Relaxed structures from a DFT study of these cases, among others:
- the reaction 1/2 H2(g) → H(surface) on initially bare 4H-SiC(11-20), after adsorbing 1.9 H per nm²
- the reaction H(g) → H(surface) on initially bare 4H-SiC(11-20), after adsorbing 1.9 H per nm²
- the removal of one surface atom as SiH(g) on initially bare 4H-SiC(11-20), after adsorbing 1.9 H per nm²
- the removal of one surface atom as Si(g) on bare 4H-SiC(11-20)
- the reaction 1/2 H2(g) → H(surface) on initially bare 4H-SiC(11-20), after adsorbing 3.7 H per nm²
- the reaction H(g) → H(surface) on initially bare 4H-SiC(11-20), after adsorbing 3.7 H per nm²
- the removal of one surface atom as SiH(g) on initially bare 4H-SiC(11-20), after adsorbing 3.7 H per nm²
- the reaction 1/2 H2(g) → H(surface) on initially bare 4H-SiC(11-20), after adsorbing 7.5 H per nm²

They can include metastable forms and reference structures, such as a clean host or a free molecule. Learned potentials proposed many of the starting structures, and made any amorphous part.

The surface at one coverage (C56H2Si56), relaxed in r2SCAN+rVV10 with the first 48 atoms held:
114
Lattice="10.6518 0 0 0 10.0683 0 0 0 29" pbc="T T F"
C 5.323 3.176 2
C 10.648 3.176 2
C 0.009 8.21 2
C 5.334 8.21 2
C 3.58 0.685 2.093
C 8.906 0.686 2.093
C 1.751 5.72 2.093
C 7.077 5.72 2.093
Si 0.177 4.915 2.233
Si 5.503 4.915 2.233
Si 5.154 9.95 2.233
Si 10.48 9.95 2.233
Si 3.742 2.418 2.278
Si 9.068 2.418 2.278
Si 1.589 7.452 2.278
Si 6.915 7.453 2.278
Si 2.654 0.008 3.533
Si 7.98 0.009 3.532
C 0.896 0.635 3.545
C 6.222 0.635 3.545
Si 0.884 2.519 3.497
Si 6.21 2.519 3.497
Si 2.677 5.043 3.533
Si 8.003 5.043 3.533
C 4.435 5.669 3.545
C 9.761 5.669 3.545
Si 4.447 7.553 3.497
Si 9.773 7.553 3.497
C 2.646 3.164 3.559
C 7.971 3.164 3.558
C 2.685 8.198 3.559
C 8.011 8.198 3.559
C 3.536 0.614 5.109
C 8.862 0.615 5.109
Si 3.553 2.506 5.117
Si 8.879 2.507 5.117
C 0.009 3.133 5.095
C 5.335 3.133 5.095
Si 0.018 5.021 5.114
Si 5.344 5.021 5.114
C 1.795 5.648 5.109
C 7.121 5.649 5.109
Si 1.778 7.54 5.117
Si 7.104 7.542 5.118
C 5.322 8.167 5.095
C 10.648 8.167 5.095
Si 5.313 10.055 5.114
Si 10.639 10.055 5.114
C 0.886 0.619 6.647
C 6.213 0.617 6.645
Si 0.883 2.514 6.644
Si 6.209 2.512 6.642
C 2.66 3.144 6.647
C 7.985 3.143 6.644
Si 2.665 5.033 6.649
Si 7.998 5.033 6.645
C 9.775 5.648 6.647
C 4.444 5.651 6.644
Si 4.447 7.545 6.644
Si 9.776 7.541 6.644
C 2.671 8.177 6.645
C 7.999 8.176 6.644
Si 2.663 10.062 6.645
Si 7.989 10.061 6.643
C 3.539 0.615 8.18
C 8.863 0.612 8.181
Si 3.558 2.507 8.172
Si 8.877 2.502 8.165
C 5.339 3.134 8.194
C 10.65 3.142 8.195
Si 0.01 5.039 8.204
Si 5.342 5.025 8.176
C 1.791 5.649 8.181
C 7.119 5.646 8.178
Si 1.78 7.538 8.177
Si 7.105 7.538 8.171
C 5.325 8.166 8.193
C 10.649 8.163 8.193
Si 10.638 10.046 8.172
Si 5.314 10.052 8.174
C 0.9 0.643 9.744
C 6.225 0.634 9.746
Si 0.893 2.524 9.733
C 2.644 3.167 9.734
C 7.982 3.166 9.725
C 9.773 5.647 9.749
C 4.425 5.667 9.741
C 2.691 8.199 9.728
C 8.014 8.193 9.728
Si 2.658 0.004 9.755
Si 6.214 2.518 9.787
Si 2.653 5.056 9.772
Si 8.015 5.055 9.755
Si 9.775 7.53 9.79
Si 4.447 7.551 9.792
Si 7.978 10.065 9.751
Si 3.755 2.419 11.001
Si 9.021 2.4 11.016
Si 5.497 4.921 11.047
Si 1.623 7.44 11.037
Si 6.917 7.452 11.01
Si 10.485 9.922 11.037
Si 5.154 9.947 11.056
C 3.581 0.69 11.197
C 8.916 0.674 11.194
C 1.743 5.71 11.197
C 7.069 5.72 11.187
C 5.332 3.177 11.281
C 10.639 3.196 11.281
Si 0.034 5.085 11.332
C 0.027 8.2 11.271
C 5.338 8.212 11.289
H 0.493 2.775 12.16
H 9.953 5.51 12.544

The surface at one coverage (C56H4Si56), relaxed in r2SCAN+rVV10 with the first 48 atoms held:
116
Lattice="10.6518 0 0 0 10.0683 0 0 0 29" pbc="T T F"
C 5.323 3.176 2
C 10.648 3.176 2
C 0.009 8.21 2
C 5.334 8.21 2
C 3.58 0.685 2.093
C 8.906 0.686 2.093
C 1.751 5.72 2.093
C 7.077 5.72 2.093
Si 0.177 4.915 2.233
Si 5.503 4.915 2.233
Si 5.154 9.95 2.233
Si 10.48 9.95 2.233
Si 3.742 2.418 2.278
Si 9.068 2.418 2.278
Si 1.589 7.452 2.278
Si 6.915 7.453 2.278
Si 2.654 0.008 3.533
Si 7.98 0.009 3.532
C 0.896 0.635 3.545
C 6.222 0.635 3.545
Si 0.884 2.519 3.497
Si 6.21 2.519 3.497
Si 2.677 5.043 3.533
Si 8.003 5.043 3.533
C 4.435 5.669 3.545
C 9.761 5.669 3.545
Si 4.447 7.553 3.497
Si 9.773 7.553 3.497
C 2.646 3.164 3.559
C 7.971 3.164 3.558
C 2.685 8.198 3.559
C 8.011 8.198 3.559
C 3.536 0.614 5.109
C 8.862 0.615 5.109
Si 3.553 2.506 5.117
Si 8.879 2.507 5.117
C 0.009 3.133 5.095
C 5.335 3.133 5.095
Si 0.018 5.021 5.114
Si 5.344 5.021 5.114
C 1.795 5.648 5.109
C 7.121 5.649 5.109
Si 1.778 7.54 5.117
Si 7.104 7.542 5.118
C 5.322 8.167 5.095
C 10.648 8.167 5.095
Si 5.313 10.055 5.114
Si 10.639 10.055 5.114
C 0.883 0.613 6.646
C 6.213 0.618 6.646
Si 0.882 2.506 6.641
Si 6.21 2.514 6.643
C 2.658 3.142 6.642
C 7.986 3.145 6.647
Si 2.672 5.029 6.643
Si 7.99 5.032 6.649
C 4.448 5.647 6.646
C 9.77 5.652 6.646
Si 4.449 7.54 6.641
Si 9.773 7.548 6.643
C 2.673 8.176 6.642
C 7.997 8.179 6.647
Si 2.659 10.063 6.643
Si 7.994 10.066 6.648
Si 10.648 0.002 8.202
C 3.539 0.61 8.178
C 8.868 0.616 8.18
Si 3.55 2.499 8.163
Si 8.882 2.505 8.175
C 0.013 3.13 8.192
C 5.321 3.141 8.192
Si 0.016 5.016 8.173
Si 5.335 5.036 8.202
C 1.792 5.644 8.179
C 7.115 5.65 8.18
Si 1.781 7.533 8.163
Si 7.101 7.54 8.175
C 0.01 8.175 8.192
C 5.319 8.164 8.192
Si 5.315 10.05 8.172
Si 2.64 0.009 9.749
C 0.887 0.612 9.749
C 6.235 0.64 9.739
Si 6.219 2.522 9.729
C 2.654 3.161 9.722
C 7.965 3.169 9.729
Si 2.691 5.043 9.749
C 4.445 5.646 9.749
C 9.748 5.675 9.74
Si 9.764 7.557 9.729
C 2.677 8.195 9.722
C 8.018 8.203 9.729
Si 8.007 0.018 9.769
Si 0.886 2.495 9.783
Si 7.976 5.052 9.769
Si 4.446 7.53 9.783
Si 3.694 2.399 11.014
Si 9.046 2.408 11.024
Si 0.166 4.893 11.027
Si 1.637 7.433 11.014
Si 6.936 7.442 11.025
Si 5.165 9.927 11.027
C 3.597 0.674 11.185
C 8.914 0.68 11.197
C 1.734 5.708 11.185
C 7.069 5.714 11.197
Si 10.623 0.048 11.332
C 5.313 3.196 11.279
C 10.64 3.167 11.262
Si 5.36 5.082 11.332
C 0.018 8.23 11.279
C 5.343 8.201 11.262
H 5.82 2.773 12.157
H 10.164 7.807 12.157
H 0.702 0.477 12.544
H 4.629 5.511 12.544

The surface at one coverage (C56H8Si56), relaxed in r2SCAN+rVV10 with the first 48 atoms held:
120
Lattice="10.6518 0 0 0 10.0683 0 0 0 29" pbc="T T F"
C 5.323 3.176 2
C 10.648 3.176 2
C 0.009 8.21 2
C 5.334 8.21 2
C 3.58 0.685 2.093
C 8.906 0.686 2.093
C 1.751 5.72 2.093
C 7.077 5.72 2.093
Si 0.177 4.915 2.233
Si 5.503 4.915 2.233
Si 5.154 9.95 2.233
Si 10.48 9.95 2.233
Si 3.742 2.418 2.278
Si 9.068 2.418 2.278
Si 1.589 7.452 2.278
Si 6.915 7.453 2.278
Si 2.654 0.008 3.533
Si 7.98 0.009 3.532
C 0.896 0.635 3.545
C 6.222 0.635 3.545
Si 0.884 2.519 3.497
Si 6.21 2.519 3.497
Si 2.677 5.043 3.533
Si 8.003 5.043 3.533
C 4.435 5.669 3.545
C 9.761 5.669 3.545
Si 4.447 7.553 3.497
Si 9.773 7.553 3.497
C 2.646 3.164 3.559
C 7.971 3.164 3.558
C 2.685 8.198 3.559
C 8.011 8.198 3.559
C 3.536 0.614 5.109
C 8.862 0.615 5.109
Si 3.553 2.506 5.117
Si 8.879 2.507 5.117
C 0.009 3.133 5.095
C 5.335 3.133 5.095
Si 0.018 5.021 5.114
Si 5.344 5.021 5.114
C 1.795 5.648 5.109
C 7.121 5.649 5.109
Si 1.778 7.54 5.117
Si 7.104 7.542 5.118
C 5.322 8.167 5.095
C 10.648 8.167 5.095
Si 5.313 10.055 5.114
Si 10.639 10.055 5.114
C 0.889 0.617 6.644
C 6.211 0.616 6.644
Si 0.886 2.512 6.639
Si 6.21 2.507 6.638
C 2.66 3.144 6.645
C 7.984 3.145 6.647
Si 2.669 5.033 6.646
C 4.448 5.649 6.644
C 9.773 5.647 6.647
Si 4.45 7.544 6.641
Si 9.771 7.542 6.64
C 2.672 8.176 6.643
C 7.995 8.172 6.647
Si 2.667 10.06 6.644
Si 7.986 10.057 6.64
Si 7.995 5.036 6.651
C 3.545 0.613 8.175
C 8.867 0.607 8.176
Si 3.556 2.498 8.165
Si 8.883 2.494 8.161
C 0.002 3.14 8.192
C 5.329 3.139 8.191
Si 0.011 5.038 8.202
Si 5.333 5.032 8.192
C 1.794 5.646 8.178
C 7.107 5.652 8.191
Si 1.777 7.537 8.171
Si 7.109 7.547 8.193
C 5.335 8.174 8.184
C 10.646 8.161 8.188
Si 10.642 10.044 8.168
Si 5.323 10.059 8.192
C 0.916 0.637 9.735
C 6.216 0.617 9.736
Si 0.906 2.518 9.72
Si 6.22 2.493 9.722
C 2.658 3.169 9.722
C 7.977 3.164 9.726
Si 7.997 5.053 9.734
C 9.761 5.643 9.743
C 4.452 5.658 9.73
Si 4.456 7.546 9.73
C 2.7 8.191 9.714
C 7.988 8.177 9.737
Si 7.968 10.052 9.74
Si 2.672 5.063 9.763
Si 9.759 7.534 9.777
Si 2.679 10.066 9.754
Si 3.678 2.382 11.029
Si 9.044 2.388 10.989
Si 1.618 7.438 11.009
Si 10.499 9.917 11.023
C 3.596 0.66 11.185
C 8.932 0.672 11.168
C 1.747 5.711 11.184
C 7.091 5.668 11.247
C 5.353 8.197 11.238
C 0.002 3.195 11.266
C 5.311 3.187 11.26
Si 0.045 5.081 11.308
Si 5.332 5.057 11.274
Si 7.111 7.552 11.288
C 0.028 8.195 11.252
Si 5.299 10.061 11.294
H 0.502 2.774 12.148
H 5.816 2.782 12.146
H 7.612 5.298 12.14
H 4.824 7.838 12.132
H 6.021 0.466 12.506
H 4.649 5.518 12.51
H 9.96 5.498 12.528
H 7.791 8.021 12.518

The surface at one coverage (C56H12Si56), relaxed in r2SCAN+rVV10 with the first 48 atoms held:
124
Lattice="10.6518 0 0 0 10.0683 0 0 0 29" pbc="T T F"
C 5.323 3.176 2
C 10.648 3.176 2
C 0.009 8.21 2
C 5.334 8.21 2
C 3.58 0.685 2.093
C 8.906 0.686 2.093
C 1.751 5.72 2.093
C 7.077 5.72 2.093
Si 0.177 4.915 2.233
Si 5.503 4.915 2.233
Si 5.154 9.95 2.233
Si 10.48 9.95 2.233
Si 3.742 2.418 2.278
Si 9.068 2.418 2.278
Si 1.589 7.452 2.278
Si 6.915 7.453 2.278
Si 2.654 0.008 3.533
Si 7.98 0.009 3.532
C 0.896 0.635 3.545
C 6.222 0.635 3.545
Si 0.884 2.519 3.497
Si 6.21 2.519 3.497
Si 2.677 5.043 3.533
Si 8.003 5.043 3.533
C 4.435 5.669 3.545
C 9.761 5.669 3.545
Si 4.447 7.553 3.497
Si 9.773 7.553 3.497
C 2.646 3.164 3.559
C 7.971 3.164 3.558
C 2.685 8.198 3.559
C 8.011 8.198 3.559
C 3.536 0.614 5.109
C 8.862 0.615 5.109
Si 3.553 2.506 5.117
Si 8.879 2.507 5.117
C 0.009 3.133 5.095
C 5.335 3.133 5.095
Si 0.018 5.021 5.114
Si 5.344 5.021 5.114
C 1.795 5.648 5.109
C 7.121 5.649 5.109
Si 1.778 7.54 5.117
Si 7.104 7.542 5.118
C 5.322 8.167 5.095
C 10.648 8.167 5.095
Si 5.313 10.055 5.114
Si 10.639 10.055 5.114
Si 7.989 -0.001 6.648
C 0.884 0.615 6.646
C 6.21 0.615 6.646
Si 0.884 2.512 6.64
Si 6.21 2.512 6.64
C 2.662 3.137 6.647
C 7.988 3.138 6.646
Si 2.668 5.024 6.642
Si 7.994 5.024 6.642
C 4.444 5.648 6.642
C 9.77 5.648 6.642
Si 4.445 7.539 6.636
Si 9.771 7.539 6.636
C 2.671 8.178 6.646
C 7.998 8.179 6.646
Si 2.663 10.067 6.648
C 3.547 0.617 8.191
C 8.873 0.617 8.19
Si 3.55 2.513 8.19
Si 8.876 2.513 8.19
C 0 3.138 8.184
C 5.326 3.138 8.184
Si 0.006 5.025 8.191
Si 5.332 5.025 8.191
C 1.784 5.64 8.17
C 7.11 5.641 8.17
Si 1.774 7.523 8.162
Si 7.099 7.523 8.162
C 0.002 8.17 8.189
C 5.328 8.17 8.189
Si 5.322 10.061 8.188
Si 10.648 10.061 8.188
Si 2.657 0.009 9.727
Si 7.983 0.009 9.727
C 0.885 0.62 9.728
C 6.211 0.62 9.728
Si 0.888 2.517 9.726
Si 6.214 2.517 9.726
C 2.659 3.139 9.725
C 7.985 3.139 9.725
Si 2.665 5.024 9.744
Si 7.991 5.024 9.744
C 4.428 5.646 9.727
C 9.753 5.646 9.727
Si 4.43 7.521 9.715
Si 9.756 7.521 9.715
C 2.677 8.195 9.719
C 8.003 8.196 9.719
Si 1.646 7.404 11.02
Si 6.972 7.404 11.02
C 3.562 0.63 11.24
C 8.887 0.63 11.24
C 5.295 3.159 11.23
C 10.621 3.159 11.23
C 1.717 5.689 11.155
C 7.043 5.689 11.155
Si 5.317 0.012 11.258
Si 10.643 0.012 11.258
Si 3.545 2.514 11.262
Si 8.871 2.514 11.262
Si 0.02 5.024 11.28
Si 5.345 5.024 11.28
C 0.014 8.216 11.255
C 5.34 8.215 11.255
H 3.051 0.258 12.137
H 8.377 0.258 12.137
H 0.486 2.812 12.135
H 5.812 2.812 12.135
H 4.834 7.813 12.142
H 10.16 7.813 12.142
H 0.682 0.48 12.494
H 6.008 0.48 12.494
H 2.851 2.97 12.496
H 8.177 2.97 12.496
H 4.633 5.492 12.5
H 9.959 5.492 12.5

The surface at one coverage (C56H16Si56), relaxed in r2SCAN+rVV10 with the first 48 atoms held:
128
Lattice="10.6518 0 0 0 10.0683 0 0 0 29" pbc="T T F"
C 5.323 3.176 2
C 10.648 3.176 2
C 0.009 8.21 2
C 5.334 8.21 2
C 3.58 0.685 2.093
C 8.906 0.686 2.093
C 1.751 5.72 2.093
C 7.077 5.72 2.093
Si 0.177 4.915 2.233
Si 5.503 4.915 2.233
Si 5.154 9.95 2.233
Si 10.48 9.95 2.233
Si 3.742 2.418 2.278
Si 9.068 2.418 2.278
Si 1.589 7.452 2.278
Si 6.915 7.453 2.278
Si 2.654 0.008 3.533
Si 7.98 0.009 3.532
C 0.896 0.635 3.545
C 6.222 0.635 3.545
Si 0.884 2.519 3.497
Si 6.21 2.519 3.497
Si 2.677 5.043 3.533
Si 8.003 5.043 3.533
C 4.435 5.669 3.545
C 9.761 5.669 3.545
Si 4.447 7.553 3.497
Si 9.773 7.553 3.497
C 2.646 3.164 3.559
C 7.971 3.164 3.558
C 2.685 8.198 3.559
C 8.011 8.198 3.559
C 3.536 0.614 5.109
C 8.862 0.615 5.109
Si 3.553 2.506 5.117
Si 8.879 2.507 5.117
C 0.009 3.133 5.095
C 5.335 3.133 5.095
Si 0.018 5.021 5.114
Si 5.344 5.021 5.114
C 1.795 5.648 5.109
C 7.121 5.649 5.109
Si 1.778 7.54 5.117
Si 7.104 7.542 5.118
C 5.322 8.167 5.095
C 10.648 8.167 5.095
Si 5.313 10.055 5.114
Si 10.639 10.055 5.114
C 0.887 0.615 6.641
C 6.213 0.615 6.641
Si 0.887 2.509 6.636
Si 6.213 2.509 6.636
C 2.663 3.14 6.647
C 7.989 3.14 6.647
Si 2.667 5.027 6.646
Si 7.993 5.027 6.646
C 4.444 5.649 6.641
C 9.77 5.649 6.641
Si 4.444 7.543 6.636
Si 9.771 7.543 6.636
C 2.668 8.174 6.647
C 7.995 8.175 6.647
Si 2.664 10.061 6.646
Si 7.99 10.062 6.645
C 3.551 0.613 8.185
C 8.877 0.613 8.185
Si 3.555 2.505 8.183
Si 8.881 2.505 8.183
C 0.004 3.136 8.179
C 5.33 3.136 8.179
Si 0.007 5.022 8.181
Si 5.333 5.022 8.181
C 1.781 5.647 8.185
C 7.107 5.647 8.185
Si 1.776 7.539 8.184
Si 7.102 7.539 8.184
C 0.002 8.17 8.179
C 5.328 8.17 8.179
Si 5.324 10.056 8.181
Si 10.65 10.056 8.181
C 0.892 0.615 9.718
C 6.218 0.616 9.718
Si 0.896 2.504 9.714
Si 6.222 2.504 9.714
C 2.666 3.137 9.721
C 7.992 3.137 9.721
Si 2.671 5.018 9.718
Si 7.997 5.018 9.718
C 4.439 5.65 9.718
C 9.765 5.65 9.718
Si 4.435 7.539 9.714
Si 9.761 7.539 9.714
C 2.666 8.171 9.721
C 7.992 8.171 9.721
Si 2.66 10.052 9.718
Si 7.986 10.052 9.718
C 3.57 0.619 11.227
C 8.896 0.619 11.227
Si 3.558 2.492 11.245
Si 8.884 2.492 11.245
C 5.303 3.154 11.218
C 10.629 3.154 11.218
Si 0.009 5.016 11.239
Si 5.335 5.016 11.239
C 1.761 5.654 11.227
C 7.087 5.654 11.227
Si 1.773 7.526 11.245
Si 7.099 7.526 11.245
C 0.028 8.188 11.218
C 5.354 8.188 11.218
Si 5.323 10.05 11.239
Si 10.648 10.05 11.239
H 3.065 0.25 12.127
H 8.391 0.25 12.127
H 0.491 2.807 12.124
H 5.817 2.807 12.124
H 2.266 5.284 12.127
H 7.592 5.284 12.127
H 4.84 7.841 12.124
H 10.166 7.841 12.124
H 0.688 0.452 12.478
H 6.014 0.452 12.477
H 2.871 2.957 12.485
H 8.196 2.957 12.485
H 4.643 5.486 12.477
H 9.969 5.486 12.478
H 2.461 7.992 12.485
H 7.786 7.992 12.485

The surface at one coverage (C56H20Si56), relaxed in r2SCAN+rVV10 with the first 48 atoms held:
132
Lattice="10.6518 0 0 0 10.0683 0 0 0 29" pbc="T T F"
C 5.323 3.176 2
C 10.648 3.176 2
C 0.009 8.21 2
C 5.334 8.21 2
C 3.58 0.685 2.093
C 8.906 0.686 2.093
C 1.751 5.72 2.093
C 7.077 5.72 2.093
Si 0.177 4.915 2.233
Si 5.503 4.915 2.233
Si 5.154 9.95 2.233
Si 10.48 9.95 2.233
Si 3.742 2.418 2.278
Si 9.068 2.418 2.278
Si 1.589 7.452 2.278
Si 6.915 7.453 2.278
Si 2.654 0.008 3.533
Si 7.98 0.009 3.532
C 0.896 0.635 3.545
C 6.222 0.635 3.545
Si 0.884 2.519 3.497
Si 6.21 2.519 3.497
Si 2.677 5.043 3.533
Si 8.003 5.043 3.533
C 4.435 5.669 3.545
C 9.761 5.669 3.545
Si 4.447 7.553 3.497
Si 9.773 7.553 3.497
C 2.646 3.164 3.559
C 7.971 3.164 3.558
C 2.685 8.198 3.559
C 8.011 8.198 3.559
C 3.536 0.614 5.109
C 8.862 0.615 5.109
Si 3.553 2.506 5.117
Si 8.879 2.507 5.117
C 0.009 3.133 5.095
C 5.335 3.133 5.095
Si 0.018 5.021 5.114
Si 5.344 5.021 5.114
C 1.795 5.648 5.109
C 7.121 5.649 5.109
Si 1.778 7.54 5.117
Si 7.104 7.542 5.118
C 5.322 8.167 5.095
C 10.648 8.167 5.095
Si 5.313 10.055 5.114
Si 10.639 10.055 5.114
C 0.884 0.614 6.645
C 6.212 0.615 6.642
Si 0.886 2.509 6.642
Si 6.212 2.508 6.632
C 7.991 3.138 6.641
Si 2.667 5.027 6.646
Si 7.995 5.026 6.642
C 4.442 5.65 6.639
C 9.773 5.647 6.645
Si 4.444 7.544 6.634
Si 9.772 7.543 6.637
C 2.668 8.175 6.647
C 7.997 8.176 6.646
Si 2.661 10.063 6.646
Si 7.991 10.062 6.65
C 2.66 3.14 6.653
C 3.546 0.617 8.187
C 8.876 0.609 8.2
Si 3.551 2.508 8.193
Si 8.888 2.499 8.174
C 0.009 3.133 8.196
C 5.319 3.137 8.168
Si 0.01 5.02 8.188
Si 5.332 5.023 8.175
C 1.785 5.645 8.188
C 7.103 5.655 8.173
Si 1.78 7.539 8.184
Si 7.102 7.54 8.178
C 0.004 8.168 8.182
C 5.328 8.171 8.177
Si 5.32 10.057 8.18
Si 10.649 10.056 8.189
C 7.947 3.17 9.635
C 0.882 0.617 9.731
C 6.213 0.613 9.715
Si 0.899 2.501 9.739
Si 6.211 2.5 9.69
Si 2.676 5.022 9.723
Si 7.994 5.031 9.699
C 4.444 5.649 9.715
C 9.769 5.645 9.726
Si 4.44 7.539 9.713
Si 9.766 7.537 9.718
C 2.673 8.178 9.715
C 7.99 8.157 9.721
Si 7.974 10.041 9.731
Si 2.658 10.056 9.719
C 2.673 3.138 9.754
H 8.432 2.834 10.548
C 3.574 0.604 11.228
C 5.332 3.144 11.205
Si 5.343 5.004 11.229
C 7.091 5.635 11.22
C 1.776 5.683 11.222
Si 1.787 7.544 11.241
Si 7.099 7.503 11.244
C 0.041 8.187 11.217
C 5.36 8.18 11.219
Si 5.328 10.044 11.24
C 8.836 0.413 11.338
Si 3.581 2.484 11.288
C 0.153 3.196 11.317
Si 0.026 5.05 11.257
Si -0.001 10.048 11.263
H 9.862 2.749 11.611
H 8.614 1.415 11.695
H 3.07 0.21 12.119
H 5.872 2.804 12.099
H 0.844 2.958 12.132
H 2.279 5.32 12.123
H 7.607 5.26 12.113
H 4.842 7.835 12.124
H 10.186 7.836 12.126
H 8.431 9.811 12.104
H 6.011 0.45 12.479
H 0.698 0.459 12.488
H 4.649 5.462 12.473
H 9.973 5.526 12.485
H 7.779 7.925 12.501
H 2.47 8.016 12.481
Si 2.963 2.902 13.536
H 2.523 4.266 13.933
H 1.921 1.947 14.004
H 4.215 2.598 14.288

The surface at one coverage (C56H24Si56), relaxed in r2SCAN+rVV10 with the first 48 atoms held:
136
Lattice="10.6518 0 0 0 10.0683 0 0 0 29" pbc="T T F"
C 5.323 3.176 2
C 10.648 3.176 2
C 0.009 8.21 2
C 5.334 8.21 2
C 3.58 0.685 2.093
C 8.906 0.686 2.093
C 1.751 5.72 2.093
C 7.077 5.72 2.093
Si 0.177 4.915 2.233
Si 5.503 4.915 2.233
Si 5.154 9.95 2.233
Si 10.48 9.95 2.233
Si 3.742 2.418 2.278
Si 9.068 2.418 2.278
Si 1.589 7.452 2.278
Si 6.915 7.453 2.278
Si 2.654 0.008 3.533
Si 7.98 0.009 3.532
C 0.896 0.635 3.545
C 6.222 0.635 3.545
Si 0.884 2.519 3.497
Si 6.21 2.519 3.497
Si 2.677 5.043 3.533
Si 8.003 5.043 3.533
C 4.435 5.669 3.545
C 9.761 5.669 3.545
Si 4.447 7.553 3.497
Si 9.773 7.553 3.497
C 2.646 3.164 3.559
C 7.971 3.164 3.558
C 2.685 8.198 3.559
C 8.011 8.198 3.559
C 3.536 0.614 5.109
C 8.862 0.615 5.109
Si 3.553 2.506 5.117
Si 8.879 2.507 5.117
C 0.009 3.133 5.095
C 5.335 3.133 5.095
Si 0.018 5.021 5.114
Si 5.344 5.021 5.114
C 1.795 5.648 5.109
C 7.121 5.649 5.109
Si 1.778 7.54 5.117
Si 7.104 7.542 5.118
C 5.322 8.167 5.095
C 10.648 8.167 5.095
Si 5.313 10.055 5.114
Si 10.639 10.055 5.114
C 0.885 0.615 6.645
C 6.211 0.615 6.645
Si 0.885 2.508 6.649
Si 6.211 2.508 6.648
C 2.662 3.138 6.641
C 7.988 3.138 6.641
Si 2.668 5.025 6.639
Si 7.994 5.026 6.639
C 4.444 5.647 6.64
C 9.77 5.647 6.64
Si 4.445 7.543 6.634
Si 9.771 7.543 6.634
C 2.671 8.177 6.643
C 7.997 8.177 6.643
Si 2.663 10.063 6.649
Si 7.989 10.064 6.649
C 3.547 0.613 8.199
C 8.873 0.613 8.199
Si 3.553 2.502 8.175
Si 8.879 2.502 8.175
C 5.324 3.131 8.21
C 10.649 3.131 8.21
Si 0.008 5.017 8.177
Si 5.334 5.017 8.177
C 1.777 5.655 8.166
C 7.103 5.655 8.166
Si 1.777 7.54 8.173
Si 7.103 7.541 8.173
C 0.004 8.172 8.176
C 5.33 8.172 8.176
Si 5.321 10.06 8.187
Si 10.647 10.06 8.186
C 2.62 3.173 9.642
C 7.947 3.173 9.642
C 0.882 0.616 9.731
C 6.208 0.616 9.732
Si 2.668 5.035 9.688
Si 7.994 5.035 9.688
C 4.444 5.639 9.71
C 9.77 5.639 9.71
Si 4.443 7.532 9.706
Si 9.769 7.532 9.707
C 2.671 8.163 9.709
C 7.997 8.162 9.709
Si 2.652 10.043 9.73
Si 7.978 10.043 9.73
Si 0.891 2.501 9.764
Si 6.217 2.501 9.765
H 3.128 2.855 10.549
H 8.456 2.855 10.55
Si 0.023 5.045 11.24
Si 5.349 5.044 11.24
C 1.778 5.659 11.202
C 7.104 5.658 11.203
Si 1.788 7.514 11.232
Si 7.114 7.514 11.232
C 0.047 8.162 11.208
C 5.373 8.162 11.208
Si 0.012 10.019 11.249
Si 5.337 10.018 11.249
C 3.535 0.403 11.326
C 8.862 0.404 11.326
C 0.184 3.186 11.391
C 5.508 3.186 11.39
H 4.513 2.779 11.56
H 9.842 2.778 11.566
H 3.341 1.413 11.665
H 8.669 1.416 11.66
H 2.303 5.295 12.092
H 7.628 5.293 12.093
H 4.862 7.819 12.117
H 10.188 7.82 12.118
H 3.113 9.831 12.108
H 8.438 9.835 12.11
H 4.625 5.533 12.45
H 9.951 5.533 12.449
H 0.734 0.405 12.468
H 6.058 0.401 12.47
H 2.461 7.942 12.491
H 7.787 7.943 12.491
H 7.696 2.422 13.046
H 2.392 2.454 13.03
Si 0.999 2.962 13.077
Si 6.312 2.955 13.08
H 1.088 4.282 13.763
H 6.416 4.275 13.764
H 0.176 2.093 13.948
H 5.464 2.103 13.946
